DFT results

monoclinic La8Ru2C [C2/m] was studied in DFT-r2SCAN, where its site moments (C) equals 0.04 μB.
monoclinic Na3PuTi2Te6 [C2/m] was studied in r2SCAN+rVV10, where its site moments (Pu) equals 5.00 μB and its site moments (Ti) equals 0.93 μB.
GdPuMn2As2O2 [P4mm] was studied in DFT-r2SCAN, where its site moments (Gd) equals 6.83 μB and its site moments (Pu) equals -4.35 μB.
monoclinic LiEu2Fe2N3 [C2/c] was studied in DFT-r2SCAN, where its site moments (Eu) equals 6.56 μB.
MgPtAsO6 [P-31c] was studied in DFT-r2SCAN, where its site moments (Pt) equals 0.22 μB and its site moments (O) equals 0.11 μB.
Within r2SCAN+rVV10, monoclinic K3La2CeSe6 [C2/m] is found to have a site moments (Ce) of 1.01 μB.
tetragonal Fe4Ni2GeSi [P-4m2] was studied in DFT-r2SCAN, where its site moments (Ni) equals 0.56 μB.
cubic Ce3Tl [Pm-3m] was studied in DFT-r2SCAN, where its site moments (Ce) equals 1.39 μB and its site moments (Tl) equals -0.13 μB.
tetragonal TaFe2Rh [P4/mmm] was studied in DFT-r2SCAN, where its site moments (Ta) equals -0.52 μB, its site moments (Fe) equals 2.39 μB and its site moments (Rh) equals 0.10 μB.
Within DFT-r2SCAN, Sc2TiCo5Si2 [P4/mbm] is found to have a site moments (Sc) of -0.21 μB, a site moments (Ti) of -0.34 μB and a site moments (Si) of -0.04 μB.
Within DFT-r2SCAN, cubic Sc6Cu16Al7 [Fm-3m] is found to have a site moments (Sc) of 0.06 μB.
orthorhombic Ag8VS6 [Pmn21] was studied in DFT-r2SCAN, where its site moments (V) equals 1.03 μB.